Task: estimate the LDA result for MgHfF6 in Fm-3m.
Answer: average volume per atom 15 Å^3/atom

Q: What does PBEsol give for FrRbSe3S in Cm?
A: The average volume per atom is 32 Å^3/atom.

Task: estimate the PBEsol result for InSn in P4/mmm (uniaxially strained by +1% along [100]) (remark: doubtful: the k-mesh, or the interpolation on it, may be too coarse).
Answer: average volume per atom 26 Å^3/atom

Task: estimate the PBEsol result for YNi4Al in Cmmm.
Answer: average volume per atom 14 Å^3/atom

Task: estimate the r2SCAN+D3(BJ) result for ReMoS3Te in P3m1 (pressure: 6 GPa).
Answer: average volume per atom 18 Å^3/atom

Q: What does HSE06 give for InGa3P3As in R3m (-0.5% biaxial strain in the (0001) plane)?
A: The average volume per atom is 22 Å^3/atom.

Q: What does HSE06 give for SrScZn4 in Pmmm?
A: The average volume per atom is 21 Å^3/atom.

Task: estimate the HSE06 result for CaCu2InS4 in I-42m.
Answer: average volume per atom 20 Å^3/atom